Crystal & Space group & System & Functional & Remark & Result \\
\hline
single Ir adatom at a close-packed step on the Cu(100) surface & - & - & RPBE & the adatom is metastable, as it's lower once it enters or rearranges the surface & ΔE(terrace → step foot) -0.482 eV \\
the reaction CH3N(CH)CH* → CH3NCH* + CH* on Al/Ir-terminated IrAl(110) & - & - & harmonic transition-state theory on r²SCAN+rVV10//rev-vdW-DF2 & the same calculation in rev-vdW-DF2 missed its lab check on barriers & log10 kf(200 °C) in s⁻¹ -2.9; log10 kf(300 °C) in s⁻¹ -0.2; log10 kf(400 °C) in s⁻¹ 1.8; log10 of the backward rate constant in site⁻¹ s⁻¹ at 300 °C and unit coverages 2.3 \\
clean (111) surface of Al & - & reaction MoCl5 → MoCl4* + Cl* (dissociative adsorption), lateral cell area of 1.10 nm² & rev-vdW-DF2//r²SCAN+rVV10 & r2SCAN+rVV10 missed its lab check on barriers & transition-state energy relative to the adsorbed state 0.06 eV; energy of the transition state above the separated reactants -3.39 eV; reverse reaction barrier 0.60 eV \\
Al on Ta's site in amorphous Ru50Ta50 & - & mean over sites & r²SCAN & not checked against measurements; a learned potential made the glass; only 1 site gave a value; sites were chosen for an easy hop of the host's atom & defect-pair binding energy with a neighbouring V_Ta (positive: attractive, negative: repulsive) 0.05 eV \\
ZrO2 in the tetragonal P42/nmc structure with Tb replacing 6.25% of the cations, charge-balanced by vacancies on 1.56% of the O sites & - & zero stress, one Zr30Tb2O63 special quasirandom structure (SQS) & HSE06 & not checked against measurements & shortest lattice parameter of the pseudocubic cell 5.095 Å; intermediate pseudo-cubic cell parameter 5.102 Å; longest cell edge in the pseudocubic setting 5.185 Å \\
gaseous NiCpH & - & name: (cyclopentadienyl)hydridonickel & binary-encounter-Bethe (BEB) theory on Hartree-Fock orbitals with an ωB97M-V threshold & not checked against measurements; its ionization threshold is unsure; Hartree-Fock's electronic state may differ from DFT's & maximum of the total ionization cross section σ_ion(E) for electron collisions 13.4 Å²; incident electron energy at maximum ionization cross section 78 eV \\
the aqueous oxidation of the Si-H bond of Si(AsH2)(SiH3)(OH)-H (a cluster model of silicon with arsenic) by H2O2 & - & 3 further explicit waters, etchant at 1 mol/L, multistep oxidation & r²SCAN-D4/SMD//B3LYP-D4 & this method missed its lab check; the change with temperature is unreliable & log10 k (Eyring, per bond, k in s⁻¹, 80 °C, 1 M etchant) 0.9 \\
amorphous TiO2 with 4.1 OH per nm² & - & reaction Ru(tmm)(CO)3 → Ru(tmm)(CO)2* + CO (Ru(tmm)(CO)3 = tricarbonyl(trimethylenemethane)ruthenium) at a full inhibitor layer of acetylacetone (enol) (bound by Hacac + OH* → C5H7O2* + H2O; 2.0 per nm²), less one molecule per cell,, 1.46 nm² cell & optB88-vdW//r²SCAN+rVV10 & not checked against measurements; one patch of a glass that a learned potential made & energy change of reaction from isolated reactants to adsorbed products 0.21 eV; ΔEr for non-interacting reactants going to non-interacting products 0.53 eV \\
a-InGaZnO4 functionalized with OH at 6.9 groups/nm² & - & N atom (bonded to 2 C and Ta; one of 2 alike) of intact adsorbed Ta(NMe2)5, adsorption density 0.86 nm⁻² & r²SCAN+rVV10 & one small patch, and a learned potential made the glass; the surface is metastable, as it has a lower form; at best metastable, as a reacted form is lower & bonded N–C distance 1.45 Å; bonded N–Ta distance 2.03 Å; vertical offset Δz from the highest non-H atom of the pre-adsorption surface 1.1 Å \\
alpha-quartz SiO2 & P3221, No. 154 & point defect Ag(i), lowest-energy structure taken separately for each charge & HSE06 & energies and stresses disagree on it; not checked against measurements & pressure coefficient of the energy separation from the VBM up to the (+2/+1) level 77 meV/GPa; pressure dependence of the (+2/+1) level depth below EC, d(EC − ET)/dP 28 meV/GPa \\
gas-phase reaction TaCl5(NHMe2) → TaCl5 + HNMe2 & - & - & a collision-limit estimate on CCSD(T)//PBE0-D3(BJ) & not checked against measurements & upper-bound log10 k(p→∞) at 200 °C, with k in s⁻¹ 4.2; upper-bound log10 k(p→∞) at 300 °C, with k in s⁻¹ 6.7; upper-bound log10 k(p→∞) at 400 °C, with k in s⁻¹ 8.4 \\
monoclinic HfO2, space group P21/c, doped with ytterbium (18.8% of cation sites) and containing 4.69% compensating oxygen vacancies & - & zero stress, one Hf26Yb6O61 special quasirandom structure (SQS) & r²SCAN+rVV10 & not checked against measurements; 4f levels left out & calculated bandgap energy (counting any defect levels) 4.2 eV \\